According to MACE-MPA-0 (machine-learned potential), a (100)-oriented surface of CuO₆Ta₂ [P-1, no. 2] (d_slab = 14.6 Å) (remark: not the ground state) has a surface energy of 0.73 J/m2.

According to PET-OMAD-S (machine-learned potential), a (001)-oriented surface of CrB-type GeSr (d_slab = 6.2 Å) has a surface energy of 0.71 J/m2.

At the LDA level, a (100)-oriented surface of Au₂Cu₂Sn [P4/mbm, no. 127] (d_slab = 10.4 Å) (remark: doubtful: it includes the strain energy of another functional's geometry) shows a surface energy of 1.51 J/m2.

According to HSE, a (11-20)-oriented surface of HgS₂Sn [R-3m, no. 166] (d_slab = 3.6 Å) has a surface energy of 0.09 J/m2.

At the HSE level, a (100)-oriented surface of NbO₄Ti [Pmma, no. 51] (d_slab = 7.8 Å) (remark: doubtful: it includes the strain energy of another functional's geometry) shows a surface energy of 0.40 J/m2.

According to PET-OMat-S (machine-learned potential), a (001)-oriented surface of Pt₂TiZn₂ [C2/m, no. 12] (d_slab = 4.4 Å) has a surface energy of 1.25 J/m2.

At the sX-LDA level, a (11-20)-oriented surface of LiN₃ [R-3m, no. 166] (d_slab = 6.5 Å) (remark: doubtful: it includes the strain energy of another functional's geometry) shows a surface energy of 0.19 J/m2.

According to r²SCAN, a (100)-oriented surface of AlCo₂Zr₂ [Immm, no. 71] (d_slab = 4.0 Å) has a surface energy of 1.96 J/m2.

At the r2SCAN+rVV10 level, a (001)-oriented surface of monoclinic GeO₂ (d_slab = 4.4 Å) (remark: doubtful: it includes the strain energy of another functional's geometry) shows a surface energy of 1.98 J/m2.

According to r²SCAN, a (010)-oriented surface of O₃SSr [P2₁/m, no. 11] (d_slab = 7.9 Å) has a surface energy of 0.67 J/m2.

According to GGA-PBEsol, a (100)-oriented surface of Ge₂Ni₂Sm [I4/mmm, no. 139] (d_slab = 4.1 Å) has a surface energy of 1.38 J/m2.

At the GGA-PBEsol level, the (11-20) surface of ScSH [P-6m2] (3.5 Å film) shows a surface energy of 1.04 J/m2.

According to LDA, a (001)-oriented surface of BeF₃Rb [P2₁2₁2₁, no. 19] (d_slab = 6.3 Å) (remark: doubtful: it includes the strain energy of another functional's geometry) has a surface energy of 0.38 J/m2.

According to HSEsol, a (110)-oriented surface of Rh₂ScZr [Fm-3m, no. 225] (d_slab = 4.6 Å) (remark: doubtful: it includes the strain energy of another functional's geometry) has a surface energy of 1.66 J/m2.

According to r²SCAN, a (110)-oriented surface of Al₅Rh₄Ru [P4/mmm, no. 123] (d_slab = 6.3 Å) has a surface energy of 2.23 J/m2.

At the HSE level, the (100) surface of Rb2CuAuCl6 [I4/mmm] (7.0 Å film) shows a surface energy of 0.08 J/m2.

At the HSE level, the (100) surface of CdSn4Te5 [I4/m] (4.9 Å film) (remark: doubtful: it includes the strain energy of another functional's geometry) shows a surface energy of 0.25 J/m2.

At the GGA-PBEsol level, a (110)-oriented surface of CuIn₄Y₅ [P4/mmm, no. 123] (d_slab = 7.4 Å) shows a surface energy of 1.04 J/m2.

According to GGA-PBEsol, the (100) surface of Fe2Co5Si [Pbam] (9.6 Å film) has a surface energy of 2.84 J/m2.

At the HISS level, a (100)-oriented surface of CuRhTi₆ [I4/mmm, no. 139] (d_slab = 8.5 Å) (remark: doubtful: it includes the strain energy of another functional's geometry) shows a surface energy of 2.02 J/m2.

According to PET-OMat-S (machine-learned potential), a (10-10)-oriented surface of Ag₂CaGa [R-3m, no. 166] (d_slab = 6.5 Å) has a surface energy of 0.67 J/m2.

At the GGA-PBEsol level, the (10-10) surface of NbV5 [P-3m1] (7.4 Å film) shows a surface energy of 2.82 J/m2.

According to r2SCAN+D4, the (11-20) surface of CuInS2 [R3m] (7.8 Å film) has a surface energy of 0.53 J/m2.

At the PBEsol+U level, a (10-10)-oriented surface of Ag₂CrO₂ [P-3m1, no. 164] (d_slab = 7.6 Å) (remark: doubtful: it includes the strain energy of another functional's geometry) shows a surface energy of 1.17 J/m2.

According to GGA-PBEsol, a (001)-oriented surface of PtRhSr₄ [C2/c, no. 15] (d_slab = 8.3 Å) has a surface energy of 0.69 J/m2.

According to GGA-PBEsol, a (11-20)-oriented surface of MnSbTi [P6₃/mmc, no. 194] (d_slab = 4.5 Å) (remark: doubtful) has a surface energy of 1.04 J/m2.

According to r2SCAN+D3(BJ), a (11-20)-oriented surface of CCsO₃ [R-3c, no. 167] (d_slab = 5.9 Å) has a surface energy of 0.20 J/m2.

According to HSE, a (110)-oriented surface of AuSn [Pm-3m, no. 221] (d_slab = 12.3 Å) (remark: doubtful: it includes the strain energy of another functional's geometry) has a surface energy of 0.36 J/m2.

According to LDA, a (111)-oriented surface of Co₃Ni [Pm-3m, no. 221] (d_slab = 10.0 Å) (remark: doubtful: it includes the strain energy of another functional's geometry) has a surface energy of 3.04 J/m2.

At the PET-OMAD-S (machine-learned potential) level, the (010) surface of Ca3Pd2Sn3 [C2/m] (4.6 Å film) shows a surface energy of 0.98 J/m2.

At the HISS level, a (001)-oriented surface of Co₂Fe [C2/m, no. 12] (d_slab = 11.9 Å) (remark: doubtful: it includes the strain energy of another functional's geometry) shows a surface energy of 2.58 J/m2.

According to LDA, a (101)-oriented surface of O₄SiZn₂ [I-42m, no. 121] (d_slab = 8.1 Å) (remark: doubtful: it includes the strain energy of another functional's geometry) has a surface energy of 0.79 J/m2.